Computed values

At the r2SCAN meta-GGA level, Cr4La7O24Ru4Sr (P1, No. 1) shows a mean atomic volume of 12.1 Å3/atom.